Simulation summary

At the LDA+U level, VTeF2 in P4/mmm (remark: not the ground state) shows a net magnetic moment of 0.45 μB/atom.